Simulation summary

DFT (r2SCAN) run on Sr3Rh4Sn13 (Pm-3n) finished: shear modulus = 34.7 GPa, Young's modulus E = 90.3 GPa, Poisson ratio (ν) = 0.30, density = 7.67 g cm⁻³, bulk modulus under hydrostatic loading = 75.9 GPa, elastic anisotropy index Aᵁ = 0.14
DFT (r2SCAN) run on Ag4Nd3Sn4 (Immm) finished: shear modulus = 43.0 GPa, Young's modulus E = 109 GPa, Poisson ratio (ν) = 0.27, density = 8.31 g cm⁻³, bulk modulus under hydrostatic loading = 77.5 GPa, elastic anisotropy index Aᵁ = 0.18
DFT (r2SCAN) run on O6PtTaZn (P4_2nm) finished: shear modulus = 70.9 GPa, Young's modulus E = 191 GPa, Poisson ratio (ν) = 0.34, density = 8.86 g cm⁻³, bulk modulus under hydrostatic loading = 201 GPa, elastic anisotropy index Aᵁ = 2.2
DFT (r2SCAN) run on Ti3Mn2In (P4/mmm) finished: shear modulus = 74.0 GPa, Young's modulus E = 191 GPa, Poisson ratio (ν) = 0.29, density = 6.79 g cm⁻³, bulk modulus under hydrostatic loading = 151 GPa, elastic anisotropy index Aᵁ = 0.36